{"formula": "CsSrSbBr6", "sg": "P312", "xc": "r2SCAN+rVV10", "n-type DOS effective mass [m0]": 1.6, "conduction band effective density of states Nc at 300 K [per cm³]": 5.2e+19, "energy distance from the lowest conduction band to the next [eV]": 0.31, "mh* [m0]": 16, "mdh* [m0]": 15, "effective valence band density of states (300 K) [per cm³]": 1.4e+21}
{"formula": "CeMoO4Br", "sg": "Pc", "xc": "r2SCAN+U", "n-type DOS effective mass [m0]": 6.9, "conduction band effective density of states Nc at 300 K [per cm³]": 4.5e+20, "spacing of the two lowest conduction bands in the spin channel of the CBM [eV]": 0.01, "spin splitting between the conduction band edges [eV]": 0.00, "mdh* [m0]": 17, "effective valence band density of states (300 K) [per cm³]": 1.7e+21}